Sn$_{5}$Ge$_{4}$Si$_{3}$ [Cm, No. 8], neutral Si vacancy (next to 3 Ge and 1 Si), 36-atom supercell, referenced to the pure elements | r²SCAN+SOC (remark: doubtful: it includes the strain energy of another functional's geometry) | E$_{f}$ 0.3 eV
Au3Ag5In4 [P3m1], neutral Ag vacancy (next to 12 Ag), 48-atom cell, from the pure elements | SevenNet-0 (machine-learned potential) | E$_{f}$ 0.8 eV
HfTaNb6 [Amm2], neutral Ta-on-Nb antisite (site 2 of 4), 32-atom cell, from the pure elements | r²SCAN+SOC (remark: doubtful: it includes the strain energy of another functional's geometry) | E$_{f}$ 0.0 eV
NiCoFe$_{14}$ [Cmmm, No. 65], neutral Fe vacancy (site 2 of 6), 32-atom supercell, referenced to the pure elements | PET-OMat-S (machine-learned potential) | E$_{f}$ 2.1 eV
ZnHgCd$_{4}$Te$_{6}$ [R3, No. 146], neutral Hg-on-Te antisite defect (next to 3 Cd and 1 Zn), 24-atom supercell, referenced to the pure elements | r²SCAN | E$_{f}$ 2.7 eV
Zn$_{4}$AuPtLa$_{2}$ [Amm2, No. 38], neutral Pt-on-La antisite defect (next to 3 Au and 10 Zn), 32-atom supercell, referenced to the pure elements | HSE06 (remark: doubtful: it includes the strain energy of another functional's geometry) | E$_{f}$ 1.6 eV
Ga$_{8}$P$_{2}$As$_{3}$Sb$_{3}$ [Pm, No. 6], neutral Ga vacancy (site 4 of 8), 32-atom supercell, referenced to the pure elements | PET-OMAD-S (machine-learned potential) | E$_{f}$ 2.5 eV
GaZn$_{2}$Nb [P4/mmm, No. 123], neutral Ga-on-Nb antisite defect, 32-atom supercell, referenced to the pure elements | HSE06 (remark: doubtful: it includes the strain energy of another functional's geometry) | E$_{f}$ 2.8 eV
GaRh$_{2}$V [I4/mmm, No. 139], neutral Ga-on-vanadium antisite defect, 32-atom supercell, referenced to the pure elements | r²SCAN | E$_{f}$ 0.0 eV
BiPd$_{5}$Mg [P4/mmm, No. 123], neutral Pd vacancy (10-fold site), 28-atom supercell, referenced to the pure elements | GGA-PBEsol | E$_{f}$ 1.2 eV
NaO$_{2}$Br [P2$_{1}$/c, No. 14], neutral Br vacancy, 32-atom supercell, referenced to the pure elements | r²SCAN+rVV10 | E$_{f}$ 1.3 eV
Ga$_{2}$In$_{3}$Ba$_{3}$ [P6$_{3}$/mmc, No. 194], neutral In vacancy, 32-atom supercell, referenced to the pure elements | PET-OMAD-S (machine-learned potential) | E$_{f}$ 1.5 eV
PbO [I4/m, No. 87], neutral O vacancy, supercell of 24 atoms, under lead-rich conditions | r²SCAN+rVV10 | E$_{f}$ 1.0 eV
Bi$_{2}$MnTe$_{4}$ [P-1, No. 2], neutral Mn vacancy (site 2 of 2), 28-atom supercell, referenced to the pure elements | GGA-PBEsol (remark: not the ground state) | E$_{f}$ 0.3 eV
NaAuS2O8 [P21/c], neutral S-on-Au antisite, 48-atom cell, from the pure elements | WC (remark: doubtful: it includes the strain energy of another functional's geometry) | E$_{f}$ 0.5 eV
In6Ga2TeSe7, neutral In vacancy (site 3 of 6) in a sheet, 32-atom cell, from the pure elements | MS1 (remark: doubtful: it includes the strain energy of another functional's geometry) | E$_{f}$ 2.3 eV
SnPt$_{9}$Mg$_{2}$ [P4/mmm, No. 123], neutral Pt vacancy (site 1 of 4), 24-atom supercell, referenced to the pure elements | r²SCAN | E$_{f}$ 0.9 eV
PtIr$_{8}$ [I4/mmm, No. 139], neutral interstitial O atom, supercell of 27 atoms, under iridium-rich conditions | r²SCAN+D3(BJ) | E$_{f}$ 2.8 eV
In$_{2}$BAs$_{3}$ [P3m1, No. 156], neutral As vacancy (site 1 of 6), 48-atom supercell, referenced to the pure elements | MS1 (remark: doubtful: it includes the strain energy of another functional's geometry) | E$_{f}$ 1.8 eV
Ag$_{3}$PdBa$_{2}$Sb$_{4}$ [P-4m2, No. 115], neutral Ba vacancy, 30-atom supercell, referenced to the pure elements | HSE06 (remark: doubtful: it includes the strain energy of another functional's geometry) | E$_{f}$ 4.2 eV
SnCdK$_{2}$ [Cmcm, No. 63], neutral Cd self-interstitial, 32-atom supercell, referenced to the pure elements | r²SCAN | E$_{f}$ 1.1 eV
Pt$_{3}$S$_{4}$Te$_{2}$ [C2/m, No. 12], neutral Te vacancy, 27-atom supercell, referenced to the pure elements | PET-MAD-S 1.6 (machine-learned potential) (remark: doubtful: it includes the strain energy of another functional's geometry) | E$_{f}$ 1.8 eV
Zn$_{3}$CdS$_{2}$Se$_{2}$ [R3m, No. 160], neutral Cd vacancy, 32-atom supercell, referenced to the pure elements | PET-OMat-S+D3(BJ) (machine-learned potential) | E$_{f}$ 3.3 eV
Pd5SnTe2, neutral Te-on-Pd antisite (12-fold site) in a sheet, 32-atom cell, from the pure elements | GGA-PBEsol (remark: doubtful) | E$_{f}$ 3.0 eV